Simulation summary

r2SCAN predicts that tetragonal Ag2PdF4 in I4/mmm, no. 139 has a slope of E_g versus pressure of 2.4 meV/GPa, a theoretical band gap volume deformation potential of -0.12 eV, a theoretical direct-gap volume deformation potential a_V of 3.26 eV and a B of 48.5 GPa.
r2SCAN+rVV10 predicts that monoclinic C24H26Cl2N4O12 in P2/c, no. 13 has a slope of E_g versus pressure of -38.0 meV/GPa, a theoretical band gap volume deformation potential of 0.60 eV, a theoretical direct-gap volume deformation potential a_V of 0.55 eV and a B of 15.7 GPa.
r2SCAN predicts that monoclinic CaCu3Ga2Ru2O12 in C2/m, no. 12 has a slope of E_g versus pressure of -12.6 meV/GPa, a theoretical band gap volume deformation potential of 2.70 eV, a theoretical direct-gap volume deformation potential a_V of 2.70 eV, a normalized volume derivative of the magnetic moment, (V/M)(dM/dV) of 0.97 and a B of 214 GPa.
r2SCAN+U gives tetragonal K2NaMnF6 in I4/mmm, no. 139 a slope of E_g versus pressure of -8.9 meV/GPa, a theoretical band gap volume deformation potential of 0.44 eV, a theoretical direct-gap volume deformation potential a_V of 0.47 eV, a normalized volume derivative of the magnetic moment, (V/M)(dM/dV) of 0.05 and a B of 49.7 GPa.